1. MgPb4SnSe5S in Pm: PBE energy of mixing from MgPb4SnS6 and MgPb4SnSe6 in the P2/m structure 2.260 meV/atom